{"formula": "alpha-tellurium dioxide", "case": "interstitial hydrogen atom (H_i), in the growth regime where the defect forms most readily", "xc": "r2SCAN with HSE06 band edges", "remark": "further charges may be stable", "defect formation energy with EF halfway between the VBM and CBM [eV]": 0.61}
{"formula": "galena (PbS)", "sg": "Fm-3m", "case": "interstitial Cr, in the growth that favours it most", "xc": "r2SCAN+rVV10 with HSE06 band edges", "remark": "further charges may be stable", "formation energy at the VBM for charge state +4 [eV]": 1.14, "formation energy at the VBM for charge state +3 [eV]": 0.93, "formation energy at the VBM for charge state +2 [eV]": 0.96, "formation energy at the VBM for charge state +1 [eV]": 1.28}
{"formula": "rock-salt hafnium nitride(100) surface", "case": "top layer HfN, then HfN", "xc": "r2SCAN", "work function φ [eV]": 2.11, "observed": "HfN (Fm-3m): work function = 3.7 eV"}
{"formula": "HgZnS2", "sg": "Cm", "case": "(30-1) surface, ending in S over Hg2Zn2S3, from the bulk band edges", "xc": "r2SCAN", "conduction band minimum below the vacuum level [eV]": 5.06}
{"formula": "Gd3NbO7", "sg": "Cmcm", "case": "(011) surface, ending in O over 2 O", "xc": "r2SCAN", "isotropic part of the surface stress tensor (positive for tension) [N/m]": 2.0}
{"formula": "In2AlAs3", "sg": "I-4m2", "case": "antisite arsenic on the indium sublattice (As_In)", "xc": "r2SCAN+rVV10 with HSE06 band edges", "zero-phonon line (ZPL) for electron capture at q = +1 [eV]": 0.60, "reorganization energy for electron capture by the q = +1 defect [eV]": 0.19, "mean phonon energy Eph for capture of an electron by the +1 charge state [meV]": 25, "lower bound on the HR factor for electron capture at charge +1": 7.6, "classical barrier for nonradiative electron capture in the +1 charge state [eV]": 0.21, "peak emission energy Eem for electron capture at charge +1 (if radiative) [eV]": 0.41}
{"formula": "Ti4SiN3", "sg": "P6_3/mmc", "xc": "r2SCAN", "ΔHf [eV per atom]": -1.62}
{"formula": "ordered MgSe0.5S0.5", "sg": "P3m1", "case": "aluminum on the magnesium site (Al_Mg), 1b position, (x, y, z) = (1/3, 2/3, 0.48), growth chemical potentials giving the defect its lowest E_form", "xc": "r2SCAN with HSE06 band edges", "remark": "further charges may be stable", "formation energy at the VBM for charge state +1 [eV]": -2.44, "formation energy at the VBM for charge state -1 [eV]": 5.30}
{"formula": "Bi2FeO6", "sg": "P4_2/mnm", "xc": "r2SCAN", "magnetic moment per atom [μB per atom]": 0.00}
{"formula": "Hf3GeO8", "sg": "I-42m", "case": "terbium on the hafnium site (Tb_Hf), on the 2a site, fractional coordinates 0, 0, 0", "xc": "r2SCAN with HSE06 band edges", "remark": "further charges may be stable", "PL FWHM (300 K, electron capture, initial charge 0) [eV]": 0.65}
{"formula": "monoclinic gallium oxide", "case": "germanium–tin defect pair (Ge_Ga–Sn_Ga)", "xc": "HSE06", "remark": "shallow levels aren't counted", "stable charge state for all Fermi levels in the gap [e]": 2}
{"formula": "ScInF6(01-12) surface", "sg": "R-3", "case": "top layer half a plane of F, then 2 F and ScIn", "xc": "r2SCAN", "change in distance of the outermost F atoms from the slab midplane on relaxation [Å]": -0.04}
{"formula": "Al3BC3", "sg": "P6_3cm", "case": "beryllium on the boron site (Be_B), on the 4b lattice site, (x, y, z) = (1/3, 2/3, 0.26)", "xc": "r2SCAN with HSE06 band edges", "(0/−) acceptor level above the valence band [eV]": 0.16, "(0/−) acceptor level below the conduction band [eV]": 2.42}
{"formula": "zinc-blende gallium antimonide", "sg": "F-43m", "case": "tin on the gallium site (Sn_Ga), in the growth regime where the defect forms most readily", "xc": "r2SCAN+rVV10 with HSE06 band edges", "remark": "further charges may be stable", "defect formation energy with EF halfway between the VBM and CBM [eV]": 0.46}
{"formula": "AgCuCdGeSe4", "sg": "I-4", "case": "interstitial H", "xc": "r2SCAN+rVV10 with HSE06 band edges", "(+/0) donor level above the valence band [eV]": 0.81, "(+/0) donor level below the conduction band [eV]": 0.01}
{"formula": "PrTi2Al20(111) surface", "sg": "Fd-3m", "case": "top layer Pr, then 3 Al", "xc": "r2SCAN", "work function φ [eV]": 3.66}